Computed values

We ran r²SCAN+D3(BJ) on NbVO5 (Pmn21, #31) and found that its mean distance from Nb to its 5 nearest neighbours is 1.952 Å. We ran SCAN on Ca4Fe (Pm-3m, #221) (on the lattice of Ca4Pt) and found that its density of states within about 0.2 eV of the Fermi level is 0.649 states/eV per atom, its spin polarisation near the Fermi level is -2.20 % and its largest spin moment on one atom is 2.580 μB. When Sn7C (P-43m, #215) is calculated with GFN1-xTB (tight binding), the volume is 28.1 Å³/atom. We ran SevenNet-0+D3(BJ) (machine-learned potential) on HgMg3Se4 (Amm2, #38) and found that its energy of formation is -0.96 eV/atom. We ran HSE06 on InAl4AsSb4 (R3m, #160) and found that its calculated band gap is 1.12 eV. When Zr4InN2S (P-6m2, #187) is calculated with HSE06, the density of states within about 0.2 eV of the Fermi level is 0.342 states/eV per atom. When tetragonal PbO is calculated with r²SCAN+rVV10 (remark: without LO-TO splitting), the top optical phonon is 419 cm-1. We ran r²SCAN+D3(BJ) on BeZn3Se4 (P-43m, #215) and found that its static permittivity is 8.9. We ran HSE06 on Cd4Zn3S5Te2 (R3m, #160) (+0.5% biaxial strain in the (0001) plane) and found that its volume is 25.7 Å³/atom. We ran LDA on GaB2P2Sb (P3m1, #156) and found that its energy of formation is 0.02 eV/atom. We ran PBEsol on PbHfO3 (P21/m, #11) and found that its shear modulus (Hill average) is 51.04 GPa, its Young's modulus (Hill average) is 128.2 GPa, its Poisson's ratio (Hill average) is 0.256, its longitudinal speed of sound in a polycrystal is 3.981 km/s and its transverse speed of sound in a polycrystal is 2.281 km/s. We ran rVV10 on AgNCS (P21/m) and found that its mean distance from S to its nearest neighbour is 1.655 Å. We ran HSE06 on MgB2SeS3 (Cm) (+2.25% biaxial strain in the (100) plane) and found that its calculated smallest direct gap is 3.154 eV, its energy relative to the unstrained cell is 6.642 meV/atom and its mean in-plane stress, positive in tension is 2.533 GPa. When Na4RaP2 (R-3m, #166) (-3% uniaxial strain along [1-100]) is calculated with PET-MAD-S 1.6+D3(BJ) (machine-learned potential), the energy relative to the unstrained cell is 4.823 meV/atom and the uniaxial stress, positive in tension is -2.076 GPa. We ran r2SCAN on Na2Ga2SeTe3 (C2, #5) and found that its energy of formation is -0.79 eV/atom. When TiPt2Ag (I4/mmm, #139) is calculated with HSEsol, the density of states within about 0.2 eV of the Fermi level is 0.338 states/eV per atom and the mean Fermi velocity is 6.223 10⁵ m/s. When CoNi2Al (R-3m, #166) (on the lattice of CoNi2Cu) is calculated with PBEsol, the lowest optical phonon at the zone centre (negative if imaginary) is 109.9 cm⁻¹. We ran HSE06 on BaSrCo3O5 (Amm2) (remark: doubtful: the cell isn't fully relaxed) and found that its volume is 14.2 Å³/atom. We ran PBEsol+U on keutschite (AgCu2AsS4) and found that its mean electron mass is 0.12 m_e. We ran SevenNet-0 (machine-learned potential) on CsZnTlF4 (I4mm) (+2% uniaxial strain along [001]) and found that its energy relative to the unstrained cell is 0.560 meV/atom and its uniaxial stress, positive in tension is 0.452 GPa. When AlB2-type MgB2 (P6/mmm) (-1.5% uniaxial strain along [11-20]) is calculated with r2SCAN, the lattice constant c is 3.522 Å, the density is 2.693 g/cm³, the mean distance to the nearest neighbour is 1.999 Å, the shortest distance from Mg to its first shell of neighbours is 2.481 Å, the longest distance from Mg to its first shell of neighbours is 2.505 Å and the mean transverse strain is 0.174 %. Measurements on unstrained MgB2 (P6/mmm) find a density of 2.62 g/cm³ (X-ray density). Measurements on unstrained MgB2 (hexagonal, P6/mmm) find a = 3.086, c = 3.521 Å. We ran r2SCAN on BaCuGaSi2 (I-4m2, #119) and found that its volume is 19.8 Å³/atom. We ran HISS on EuNiZnAl2 (I4mm) and found that its net moment is 1.44 μB/atom. When MgSnO3 (P21/m, #11) (-2.4% uniaxial strain along [010]) is calculated with PET-OMat-S (machine-learned potential), the energy relative to the unstrained cell is 4.920 meV/atom and the uniaxial stress, positive in tension is -4.882 GPa.